Computed values

At the r²SCAN level, Co substituting for Al at the Σ5 (210)[001] symmetric tilt grain boundary in CsCl-type RuAl (0.84 solute atoms per nm²) shows a minimum Co-Ru distance of 2.54 Å, a minimum Co-Al distance of 2.73 Å and a dilation normal to the GB plane relative to the clean GB of 0.00 Å.